Computed values

Compound & Symmetry & Case & Theory & Mean outward displacement of first-shell atoms from the defect site [Å] & max. displacement of host atoms [Å] \\
\hline
TaNbMo$_2$C$_3$ (tantalum niobium molybdenum carbide) & R3m & neutral point defect $\mathrm{V_{Mo}}$ (3-fold site), 28 atoms/cell & r²SCAN & -0.065 & 0.087 \\
Zn$_7$S$_6$Te & R3m & neutral point defect $\mathrm{Te_{Zn}}$ (site 7 of 7), 42 atoms/cell & r²SCAN & 0.248 & 0.815 \\
intermetallic TiTa$_5$Nb$_2$ & I4/mmm & neutral point defect $\mathrm{Ta_{Nb}}$, 32 atoms/cell & r²SCAN & 0.011 & 0.032 \\
ordered Zr$_{1.25}$Ti$_{0.75}$N & Pmm2 & neutral point defect $\mathrm{V_{N}}$ (site 3 of 4), 36 atoms/cell & r²SCAN & 0.062 & 0.118 \\
B2 PdSc & - & neutral point defect $\mathrm{V_{Sc}}$, 32 atoms/cell & r²SCAN & 0.147 & 0.155 \\
Ti3Ru2 & P4/mmm & neutral Ti vacancy (site 4 of 4), 40-atom cell & r²SCAN & 0.015 & 0.104 \\
intermetallic Mg$_8$ScPt$_6$ & R$\bar{3}$ & neutral point defect $\mathrm{V_{Mg}}$ (11-fold site), 30 atoms/cell & r²SCAN & -0.046 & 0.250 \\
GdCo$_4$B (gadolinium cobalt boride) & P6/mmm & neutral point defect $\mathrm{V_{Co}}$ (6-fold site), 36 atoms/cell & GGA-PBEsol & 0.002 & 0.249 \\
Ti3Ir2Zn3 & P-62m & neutral Ir-on-Ti antisite, 24-atom cell & r²SCAN & -0.016 & 0.092 \\
ordered AlP$_{0.5}$As$_{0.5}$ & P$\bar{4}$m2 & neutral point defect $\mathrm{V_{As}}$, 32 atoms/cell & r²SCAN & -0.243 & 0.340 \\
PdNi$_5$Se$_8$ (palladium nickel selenide) & I$\bar{4}$m2 & neutral point defect $\mathrm{Pd_{Ni}}$ (6-fold site), 28 atoms/cell & r²SCAN & 0.096 & 0.113 \\
intermetallic PdNiZn$_5$ & P4/mmm & neutral point defect $\mathrm{V_{Ni}}$, 28 atoms/cell & r²SCAN & -0.059 & 0.063 \\